DFT results

According to SCAN+rVV10, the neutral Te self-interstitial in SrPbTeO6 (P312, trigonal) (27 atoms per supercell, pure elements as reference) (remark: doubtful: it includes the strain energy of another functional's geometry) has a defect formation energy of 1.8 eV.

At the PBEsol level, neutral Ge on the Sc site in La3Sc2Ge3 (P63/mcm, hexagonal) (32 atoms per supercell, pure elements as reference) shows a defect formation energy of 0.2 eV.

According to PET-OMat-S (machine-learned potential), neutral Sn on the Pt site (next to 4 Pd and 8 Pt) in Pt6PdSn (P4/mmm, tetragonal) (32 atoms per supercell, pure elements as reference) has a defect formation energy of -1.2 eV.

At the PBEsol level, the neutral Ba vacancy in KBaHgSb (F-43m, cubic) (32 atoms per supercell, pure elements as reference) shows a defect formation energy of 3.2 eV.

At the PBEsol level, a neutral Ge-on-Cd antisite in Cd2GeSe4 (I-42m) (35-atom cell, from the pure elements) shows a defect formation energy of 1.5 eV.

According to LDA, the neutral Sc vacancy (next to 2 As, 1 Ge and 3 Te) in Sc4GeAsTe2 (P2/m, monoclinic) (32 atoms per supercell, pure elements as reference) (remark: doubtful: it includes the strain energy of another functional's geometry) has a defect formation energy of 3.2 eV.

At the MACE-MPA-0 (machine-learned potential) level, the neutral Se self-interstitial in Zn8S3Se4Te (Pm, monoclinic) (32 atoms per supercell, pure elements as reference) shows a defect formation energy of 2.2 eV.

At the LDA level, the neutral Ga vacancy in ScInGa2N4 (C2/m, monoclinic) (32 atoms per supercell, pure elements as reference) (remark: doubtful: it includes the strain energy of another functional's geometry) shows a defect formation energy of 5.3 eV.

At the HSE06 level, a neutral Se-on-S antisite (site 1 of 6) in Cd4Hg3S6Se (R3m) (42-atom cell, from the pure elements) (remark: doubtful: it includes the strain energy of another functional's geometry) shows a defect formation energy of 0.1 eV.

According to r²SCAN, the neutral Zn vacancy in MgZn4 (C2/m, monoclinic) (Zn-rich case, periodic cell with 30 atoms) (remark: doubtful) has a defect formation energy of 0.4 eV.

According to r²SCAN, a neutral Ni-on-Ta antisite (site 2 of 2) in Ta3NiS6 (P6322) (40-atom cell, from the pure elements) has a defect formation energy of 4.0 eV.

At the PET-MAD-S 1.6 (machine-learned potential) level, the neutral Pd vacancy (4-fold site) in PdAgO2 (P2/m, monoclinic) (24 atoms per supercell, pure elements as reference) shows a defect formation energy of 2.8 eV.

At the r²SCAN level, a neutral Hg-on-Zn antisite (site 2 of 5) in Hg3Zn5S4Se4 (Pm) (32-atom cell, from the pure elements) shows a defect formation energy of 1.5 eV.

According to BLYP, a neutral Al vacancy in Zn7Al (C2/m) (32-atom cell, Al-rich) (remark: doubtful) has a defect formation energy of 0.6 eV.

At the MS0 level, a neutral S vacancy (site 2 of 2) in ZrPt2S2Te4 (P3m1) (36-atom cell, from the pure elements) (remark: doubtful: it includes the strain energy of another functional's geometry) shows a defect formation energy of 1.3 eV.

At the r²SCAN level, neutral As on the P site (site 3 of 5) in InGa7P5As3 (Pm, monoclinic) (32 atoms per supercell, pure elements as reference) shows a defect formation energy of 0.1 eV.

At the HSE06 level, the neutral S vacancy (site 2 of 3) in La3CdAlS7 (P63, hexagonal) (24 atoms per supercell, pure elements as reference) (remark: doubtful: it includes the strain energy of another functional's geometry) shows a defect formation energy of 2.9 eV.

According to PET-OMAD-S (machine-learned potential), a neutral Pd vacancy in Ca2Pd3Si (R-3m) (24-atom cell, from the pure elements) has a defect formation energy of 2.0 eV.

According to PBEsol, a neutral Cu vacancy in Gd3Cu3Sb4 (I-43d) (40-atom cell, from the pure elements) has a defect formation energy of 0.5 eV.

At the PET-OMAD-S (machine-learned potential) level, the neutral Ga vacancy in Pt5GaP (P4/mmm, tetragonal) (28 atoms per supercell, pure elements as reference) shows a defect formation energy of 2.5 eV.

At the HSE06 level, the neutral Hf vacancy (site 2 of 2) in Hf2CSn (R3m, rhombohedral) (28 atoms per supercell, pure elements as reference) (remark: doubtful: it includes the strain energy of another functional's geometry) shows a defect formation energy of 4.2 eV.

At the HSE06 level, the neutral Sc vacancy (next to 12 Al, 1 La and 3 Sc) in LaSc3Al8 (P3m1, trigonal) (36 atoms per supercell, pure elements as reference) (remark: doubtful: it includes the strain energy of another functional's geometry) shows a defect formation energy of 2.8 eV.

According to PET-OMAD-S (machine-learned potential), the neutral In vacancy (site 3 of 3) in In5Sn3 (P4/mmm, tetragonal) (Sn-rich case, periodic cell with 32 atoms) (remark: doubtful: it relaxed to a cell whose proportions differ from the given one's by over 8%) has a defect formation energy of 0.4 eV.

According to PBEsol, a neutral H vacancy (site 1 of 2) in AgH2SO5 (P-1) (36-atom cell, from the pure elements) has a defect formation energy of 2.3 eV.

According to HSE06, neutral Rh on the Zn site in Ca2Rh3Zn (R-3m, rhombohedral) (24 atoms per supercell, pure elements as reference) (remark: doubtful: it includes the strain energy of another functional's geometry) has a defect formation energy of 0.1 eV.

At the r2SCAN+SOC level, a neutral Ga vacancy in InGaAsSb (Pmn21) (32-atom cell, from the pure elements) (remark: doubtful: it includes the strain energy of another functional's geometry) shows a defect formation energy of 2.8 eV.

At the HSE06+D3(BJ) level, neutral Sb on the P site in antimony phosphide (P-1, triclinic) (P-rich case, periodic cell with 36 atoms) (remark: doubtful: it includes the strain energy of another functional's geometry) shows a defect formation energy of -0.1 eV.

At the HSE06 level, the neutral C interstitial in Ti3IrCo2 (P4/mmm, tetragonal) (24 atoms per supercell, pure elements as reference) (remark: doubtful: it includes the strain energy of another functional's geometry) shows a defect formation energy of 0.7 eV.

At the r2SCAN+D3(BJ)-ATM level, the neutral N interstitial in Ti3Si2 (P4/mbm, tetragonal) (Ti-rich case, periodic cell with 30 atoms) shows a defect formation energy of -2.6 eV.

According to r²SCAN, a neutral S-on-Se antisite (site 3 of 4) in Zn3SSe2 (Cm) (36-atom cell, from the pure elements) has a defect formation energy of -0.3 eV.

At the PET-MAD-S 1.6+D3(BJ) (machine-learned potential) level, neutral S on the Se site in Ga2SSe2 (I41md, tetragonal) (50 atoms per supercell, pure elements as reference) shows a defect formation energy of -0.4 eV.

According to r2SCAN+rVV10, the neutral O vacancy in Ba2ScIrO6 (Fm-3m, cubic) (30 atoms per supercell, pure elements as reference) (remark: doubtful: it includes the strain energy of another functional's geometry) has a defect formation energy of 4.0 eV.